DFT results

Crystal, Symmetry, System, Functional, Remark, Ionization potential (IP) [eV], experimental value
ZrSiC2(11-20) surface, R3m, thickness t = 6.6 Å, PBE, -, 3.6, -
MgZn3S2Se2(11-20) surface, P3m1, thickness t = 10.0 Å, PBE0@PBE, -, 7.0, -
Mo2SSe3, Pmn21, "sheet, 2 layers", LDA, doubtful, 5.7, -
HfSnS2Se2, P2/m, "two-dimensional structure, 2L", r²SCAN+D3(BJ), -, 6.4, -
WSSe, R3m, "two-dimensional structure, 3L", WC, doubtful, 4.1, -
CaCd2Sb2, P-3m1, "(10-11) surface, 7.1 Å film", PBE+D3(BJ), -, 4.5, -
Ta2O5 (tantalum(V) oxide), Cmmm, "(010) surface plane, thickness t = 19.7 Å", PBE, -, 5.6, -
R8 germanium(11-20) surface, R-3, "H-passivated thin film, t = 7.5 Å", PBEsol, -, 4.6, -
TiO2 (titania), Pnma, "(010) surface plane, thickness t = 9.4 Å", HSE06, -, 8.4, "TiO2 (anatase, I41/amd): ionisation energy = 7.3 eV (valence band maximum relative to vacuum)"
GaAl2Sb3, -, "(11-20) slab, ~9 Å thick ({110} of the parent cubic lattice)", HSE06@PBE, -, 5.1, -
LiCuClBr(11-20) surface, P3m1, thickness t = 9.7 Å, WC, -, 4.6, -
FeAsS, P21/c, "(001) surface, 5.2 Å film", PW91, doubtful, 4.7, -
AlN (aluminum nitride), F-43m, "(110) surface plane, thickness t = 4.6 Å", WC, -, 5.2, "AlN (P63mc): ionisation energy = 9.5 eV (air-exposed epitaxial film, unchanged after sputter and anneal, synchrotron ARUPS)"
LaH2F(11-20) surface, P6/mmm, thickness t = 4.1 Å, PBE, -, 4.7, -
BAlN2, -, "(11-20) slab, thickness ≈ 9 Å, indices referred to the ordered cell, Sb substituted for the outermost Al", r²SCAN+rVV10, -, 5.2, -
SrAl2Si2(11-20) surface, P-3m1, thickness t = 12.5 Å, r²SCAN, -, 3.6, -